DFT results

formula & case & method & remark & result \\
\hline
aqueous cleavage of the Si-O bond of Si(OH)3-OSO2OH (a cluster model of SiO2 in sulfuric acid) by HO2⁻ (keeping its O-O bond) & 3 further explicit waters, etchant at 1 mol/L, associative path & ωB97M-V/SMD//B3LYP-D4 & this method missed its lab check & Gibbs energy barrier at 25 °C (largest rise from the reactants or any minimum reached first) 46.9 kJ/mol; log10 of the Eyring rate per bond in s⁻¹ (25 °C, 1 mol/L of etchant) 4.6 \\
aminated monoclinic HfO2(001) (bridging NH2: 3.8 nm⁻², bridging OH: 3.8 nm⁻²) & C atom (bonded to H and 2 O) of intact adsorbed HCOOH, coverage 0.95 per nm² & r2SCAN ΔSCF on r2SCAN+rVV10 geometries & not checked against measurements; the surface is metastable, as it has a lower form; at best metastable, as a reacted form is lower & initial-state part of the C 1s shift (relative to C bonded to H and 2 O in gaseous HCOOH) 0.54 eV \\
the reaction CH3OH* → CH2OH* + H* on Mo(110) precovered with 1.8 CH2CHCHCH2 per nm² & 1.12 nm² cell & r2SCAN+rVV10//rev-vdW-DF2 & the same calculation in rev-vdW-DF2 missed its lab check on clean surfaces' barriers; the layer has a lower arrangement that the search missed; any barrier to entering the layer is left out & energy of the transition state relative to the gas-phase reactant -0.05 eV \\
InP & pair made of a substitutional Mg impurity at the In site and H at an interstitial site, charge 0, C3v symmetry, local vibrational mode: the 3rd highest of 8, 2-fold degenerate & PBEsol at r2SCAN's lattice & the cell may be too small & harmonic wavenumber (64-site cell, one k-point) 396 cm-1 \\
Si vacancy on the Si-terminated (112) surface of C11b MoSi2 & top atoms shifted to the lowest form found in the cut's own cell & r2SCAN & not checked against measurements; may depend on the cell's size; this form of the face wouldn't be stable in equilibrium; may not be converged with the cell's size & effective formation energy (against the bulk, stoichiometric crystal at 300 °C) 0.90 eV \\
non-crystalline In–Ga–Zn oxide with [In]:[Ga]:[Zn] = 2:1:2 & O atom (bonded to 2 In and 1 Zn; to 3 In and 1 Zn without the defect; 3.48 Å from the defect) at an O vacancy (charge +2; the missing O was bonded to 2 In, 1 Ga and 1 Zn; nearest metals Ga at 1.6 Å, Zn at 2.1 Å, In at 2.6 Å, In at 2.8 Å and Zn at 3.4 Å) & LAK on r2SCAN geometries & such values missed their lab check; a learned potential made the glass & quadrupole coupling C_Q of ¹⁷O 5.12 MHz \\
Ag substituting for Al at the Σ5 (310)[001] symmetric tilt grain boundary in L12 Al3Sc & one solute atom per 1.06 nm² & PBEsol & not checked against measurements & segregation energy from a substitutional site in bulk Al3Sc (negative if bound) (most stable site) -0.51 eV \\
interphase-boundary diffusion of Ru along coincidence-matched Mo(110)/Ti-terminated TiN(111) & matched at 14:13 surface cells, rotated by 0.8°, TiN strained by 0.2% and -2.7% & r2SCAN & this method missed its lab check; an idealized interface; may depend on the cell's width & activation energy in the easiest direction minus the bulk's 0.09 eV; activation energy in the easiest direction minus the bulk's, plus the segregation energy -0.55 eV \\